First-principles data

Within DFT (r2SCAN), Ni2Rh (space group #71) is found to have a bulk elastic modulus of 229 GPa.

Within r²SCAN+rVV10, anti-PbCl2-type Cs2Se is found to have a distance between the nearest cesium and selenium atoms of 3.49 Å.

Within DFT (r2SCAN), TaNb4In (space group #12) is found to have a spectral width of the indefinite-permittivity range of 0.00 eV and a ⟨ε2^inter⟩ (800–2500 nm) of 53.

C7H12ClO6P (space group P-1) was studied in r²SCAN+rVV10, where its effective mass of electrons equals 11.00 mₑ.

Within r²SCAN+rVV10, Cs3K3CaBr8 (space group R-3m) is found to have an energy spacing of the two uppermost valence bands of 0.00 eV.

Within DFT (r2SCAN), NiIr6Ga5 (space group #71) is found to have a stiffness matrix element C44 of 102 GPa, a stiffness matrix element C55 of 73.2 GPa and a stiffness matrix element C66 of 109 GPa.

WS2 (space group #187) was studied in r²SCAN+rVV10, where its convex hull distance ΔE_hull equals 24 meV per atom, its E_coh per atom equals 5.74 eV per atom, its crystal density equals 6.93 g/cm³ and its E_form (SOC) equals -0.867 eV per atom. In the lab, WS2 (C7, P63/mmc) shows a formation enthalpy of -259.4 kJ/mol (298.15 K). In the lab, WS2 (P63/mmc) shows a cohesive energy of 5.71 eV per atom (heats of formation). In the lab, WS2 (phase not stated) shows a density of 7.5 g/cm³ (hexagonal).

V3AsTe3 (space group #176) was studied in DFT (r2SCAN), where its distance between the nearest vanadium and arsenic atoms equals 2.55 Å and its distance between the nearest vanadium and tellurium atoms equals 2.73 Å.

Mn3Cr3O8 (space group #12) was studied in r²SCAN+U, where its average Bader volume of Mn equals 10.5 Å^3, its average Bader volume of Cr equals 7.8 Å^3 and its average Bader volume of O equals 12.2 Å^3.

Within r²SCAN+rVV10, C10H16Ag2I4N4 (space group P-1) is found to have an energy spacing of the two uppermost valence bands of 0.11 eV.

CmZnSbO (space group P4/nmm) was studied in DFT (r2SCAN), where its Vzz(Zn) equals -0.93 ×10²¹ V/m², its η of the EFG at Zn equals 0.00, its absolute value of the nuclear quadrupole coupling constant of zinc equals 2.74 MHz, its max. NQR freq. (Zn) equals 0.821 MHz, its Vzz(Sb) equals 5.80 ×10²¹ V/m² and its η of the EFG at Sb equals 0.00.

Within r²SCAN+rVV10, PtSeS (space group #11) is found to have a volume of 20 Å^3/atom.

Ta4Mo3Pt (space group #47) was studied in DFT (r2SCAN), where its stiffness matrix element C44 equals 140 GPa, its stiffness matrix element C55 equals 76.5 GPa and its stiffness matrix element C66 equals 86.0 GPa.

BaPd5As2 (space group Immm) was studied in DFT (r2SCAN), where its 450 nm reflectance equals 43 %, its 550 nm reflectance equals 44 %, its 633 nm reflectance equals 44 % and its 650 nm reflectance equals 44 %.

Within r²SCAN+U, FeTiO3 (space group P1) is found to have an electron effective mass at 47° from the normal to the ac plane of 4.6 mₑ, an electron effective mass in a direction tilted 21 degrees from the a axis of 6.1 mₑ and a conduction-band effective mass at 12° from the normal to the (001) plane of 9.2 mₑ.

Within DFT (r2SCAN), Sr2Ni5Cu12 (space group #166) is found to have a number of electrons in occupied 3d states per Ni atom of 9.0, a mean energy of the filled nickel 3d states measured from the Fermi level of -1.61 eV, a number of electrons in occupied 3d states per Cu atom of 9.8 and a mean energy of the filled copper 3d states measured from the Fermi level of -2.99 eV.

Within DFT (r2SCAN), Tl2CuAsO4 (space group #4) is found to have a shear modulus of 9.7 GPa, a Young modulus of 25.2 GPa, a Poisson's ratio ν of 0.30, a crystal density of 7.18 g/cm³, a bulk modulus under hydrostatic loading of 20.4 GPa and a universal anisotropic index of 1.1.

Sr4Bi2O (space group #11) was studied in r²SCAN + spin-orbit coupling, where its spin-orbit-induced spin splitting in the valence band equals 0.00 meV, its α (VB spin splitting) equals 0.00 eV Å, its spin splitting ΔCB equals 0.00 meV and its CB spin-splitting coefficient α equals 0.00 eV Å.

Au6GaBi (space group #123) was studied in DFT (r2SCAN), where its formation energy from the elements equals 0.0 eV per atom.

FeH2P2O7 (space group #15) was studied in r²SCAN+U, where its calculated minimum vertical gap between the valence and conduction bands equals 3.64 eV.

Within DFT (r2SCAN), RuRh5Pt6 (space group Immm) is found to have a Vzz(Ru) of 0.92 ×10²¹ V/m², a η of the EFG at Ru of 0.81, an absolute value of the nuclear quadrupole coupling constant of ruthenium of 10.2 MHz and a max. NQR freq. (Ru) of 2.79 MHz.

La3Co2Sn4 (space group #12) was studied in DFT (r2SCAN), where its shear modulus equals 37.0 GPa, its Young modulus equals 93.7 GPa, its Poisson's ratio ν equals 0.27, its crystal density equals 7.20 g/cm³, its bulk modulus under hydrostatic loading equals 65.7 GPa and its universal anisotropic index equals 0.96.

Pd4Pt4Sn (space group #139) was studied in DFT (r2SCAN), where its bare plasma frequency ωpl equals 5.43 eV, its square root of the mean-square Fermi velocity equals 4.08 ×10⁵ m/s, its product of resistivity and mean free path equals 7.96 ×10⁻¹⁶ Ω m², its lowest plasma frequency ωp equals 5.18 eV, its largest principal plasma frequency equals 5.90 eV and its ρλ product along the best axis equals 6.77 ×10⁻¹⁶ Ω m².

C14H16CoN6O4S2 (space group #2) was studied in r²SCAN+rVV10, where its net spin moment equals 0.1 μ_B/atom.